crystal & space group & system & method & remark & result \\
\hline
InCuTe2 & Pmn21 & biaxial ε∥ = +3%, (001) plane & PET-OMAD-S (machine-learned potential) & - & ΔE vs. the undeformed cell 6.597 meV per atom; mean biaxial stress (tension positive) 1.183 GPa \\
AgScBaSe3 & P21/m & +1.6% (001) biaxial strain, out-of-plane dimension fixed & PET-OMat-S (machine-learned potential) & - & ΔE vs. the undeformed cell 3.840 meV per atom; mean biaxial stress (tension positive) 1.402 GPa \\
MnB4 & Pnnm & +3% (100) biaxial strain, out-of-plane dimension fixed & PET-OMat-S (machine-learned potential) & - & ΔE vs. the undeformed cell 26.65 meV per atom; mean biaxial stress (tension positive) 18.54 GPa \\
GaZnRuIr & F-43m & +2% (110) biaxial strain, out-of-plane dimension fixed & CHGNet 0.3.0 (machine-learned potential) & - & ΔE vs. the undeformed cell 13.49 meV per atom; mean biaxial stress (tension positive) 6.865 GPa \\
Bi2Ru6Ti4SbAs & Cm & biaxial ε∥ = -3%, (001) plane & PBEsol & - & ΔE vs. the undeformed cell 30.59 meV per atom; mean biaxial stress (tension positive) -9.881 GPa \\
Al5Cr2V2 & Immm & biaxial ε∥ = +2%, (001) plane & PET-OMat-S (machine-learned potential) & - & ΔE vs. the undeformed cell 7.526 meV per atom; mean biaxial stress (tension positive) 3.855 GPa \\
tetragonal HfSrO3 & - & uniaxial ε_[110] = +1.5%, ε⊥ = 0 & PBEsol & - & ΔE vs. the undeformed cell 2.573 meV per atom; axial stress under uniaxial loading (tensile positive) 4.376 GPa \\
Bi2Se & P-3m1 & shear strain of +2.25% between the [11-20] and [1-100] directions & r2SCAN+D3(BJ) & doubtful: the k-mesh, or the interpolation on it, may be too coarse & ΔE vs. the undeformed cell 1.414 meV per atom; shearing stress (τ) 0.637 GPa \\